Computed values

crystal; space group; system; theory; remark; result
NbCrPt14; P-1; -; DFT (r2SCAN); -; net magnetic moment 0.15 μB per atom
AsNbO4; P21; neutral As vacancy, 24-atom cell; HISS; doubtful; theoretical widest gap near the Fermi level 2.512 eV
Sn2TeSe6; -; neutral antisite Se on the Sn sublattice in a sheet, 27-atom simulation cell; DFT (r2SCAN); -; electron affinity 5.00 eV
FeRh2Al8; -; (001) film, about 11 Å thick (on the ordered crystal's own axes), with In for the outermost Al; DFT (PBEsol); doubtful; net magnetic moment 0.03 μB per atom
orthorhombic Sc3Pt2Al; Immm, No. 71; (100) face, 3.5 Å thick film; PET-OMat-S (machine-learned potential); -; surface energy 1.20 J/m²
tetragonal CrNi4; I4/m, No. 87; -; DFT (r2SCAN); -; volume 10.5 Å³ per atom
LuAuSi; P-6m2; Ge substituting for Si, 1 in 8; DFT (r2SCAN); -; density of states within about 0.4 eV of the Fermi level 0.239 states/eV per atom
Sc2CrReCSi2; P1; -; hybrid DFT (HSE06); -; volume 14.6 Å³ per atom
tetragonal Ti4IrCo; P4/mmm, No. 123; substitutional Mg on the Ti site (next to 4 Co, 1 Ir and 9 Ti), 1/16 substitution; MACE-MPA-0 (machine-learned potential); -; substitution energy 1.04 eV
rhombohedral Mg25Mn2Se27; R3m, No. 160; distant pair; MACE-MPA-0 (machine-learned potential); -; interaction energy of the pair (negative for attraction) -0.022 eV
V2Te3; R-3c; -; DFT (r2SCAN); -; "density of states within about 0.4 eV of the Fermi level 0.752 states/eV per atom; largest spin moment on one atom 2.199 μB"
orthorhombic ordered Bi2Te0.5S2.5; Pmn21, No. 31; -; r2SCAN+D3(BJ); -; volume 26.8 Å³ per atom
tetragonal Be12Pd; I4/mmm, No. 139; substitutional Ag on the Pd site, 1/4 substitution; DFT (r2SCAN); -; "lattice constant a 7.280 Å; lattice constant c 4.197 Å; mean distance from the doped site to its 20 nearest neighbours 2.708 Å; change in volume per atom 1.038 %"
hexagonal YbNiAl; P-62m, No. 189; (10-10) face, 22.8 Å thick film; DFT (r2SCAN); -; work function 2.88 eV
cubic NaBaZrNbO6; F-43m, No. 216; neutral Na self-interstitial, 30 atoms per supercell, pure elements as reference; DFT (r2SCAN); -; formation energy 1.01 eV
RaCd2As2; P-3m1; -; DFT (PBEsol); -; lowest optical phonon at the zone centre (negative if imaginary) 53.48 cm⁻¹